According to GGA-PBE, Au2In (P63/mmc) has a mean atomic volume of 19.7 Å^3/atom. At the GGA-PBE level, ZrPtAs2Cl2 (P2/m) (at 3 GPa) shows a calculated E_gap of 0.00 eV. At the SevenNet-l3i5 (machine-learned potential) level, ordered NaTa0.5Nb0.5O3 (C2) shows a mean atomic volume of 14.1 Å^3/atom. According to MACE-MPA-0+D3(BJ) (machine-learned potential), ordered Cd0.5Hg0.5Se (P3m1) (remark: without LO-TO splitting) has a highest phonon wavenumber at q = 0 (without LO–TO splitting) of 171 cm-1.